Computed values

HfTiVSe6 (space group Cm, No. 8), -3% axial strain in the [010] direction by BEEF-vdW -> V/N 24 Å³ per atom
CuSnSb2 (space group I-42d, No. 122), (001) biaxial strain, ε = +1.5% by HSE -> calculated E_g 0.0 eV
Tl2YBiS4 (space group P2/m) by GGA-PBEsol (remark: doubtful) -> mean electronic dielectric constant ε_∞ 10.84, polarization-averaged long-wavelength refractive index 3.292
PF3 (space group Ama2, No. 40), (100) biaxial strain, ε = -1.5% by HSE06+D3 -> cell length a 8.096 Å, unit-cell parameter b 8.013 Å, lattice constant c 4.406 Å, crystallographic density D_x 2.044 g/cm^3, mean nearest-neighbour (NN) spacing 1.576 Å, distance from phosphorus to the closest atom in its first coordination shell 1.576 Å
Mg3CrO6 (space group R3, No. 146) by MACE-MPA-0 (machine-learned potential) -> V/N 10 Å³ per atom
Cd3HgZn4Se8 (space group R3m, No. 160), 3 GPa by r²SCAN -> relative volume variation -4.660 %
CsPdAu3C6N6 (space group P312) by TPSS (remark: doubtful: the average over energy may be far from the value at the Fermi level itself, and can even change the other way) -> electronic density of states near the Fermi level (within about 0.4 eV) 0.329 states/eV per atom
Cu4Co8Sn3Si (space group R-3m, No. 166), 4 GPa by r²SCAN (remark: doubtful) -> V/N 12 Å³ per atom
MgZn5 (space group P-62m, No. 189), in the AuZn5 lattice by MS1 -> electronic density of states near the Fermi level (within about 0.2 eV) 0.245 states/eV per atom
PbAg2GeO4 (space group I222, No. 23), 4 GPa by GGA-PBEsol -> electron effective mass m* 0.74 m_0
HfZr7C4N (space group R3m, No. 160) by MS-PBEl -> formation enthalpy -0.9 eV per atom
AgAu3Al4O8 (space group R-3m, No. 166) by SevenNet-0 (machine-learned potential) -> single-crystal elastic constant C44 25.52 GPa, VRH Poisson's ratio 0.346, longitudinal wave speed c_L in a polycrystal 5.383 km s⁻¹, aggregate shear-wave velocity V_S 2.612 km s⁻¹, Debye temperature from elastic constants 387.1 K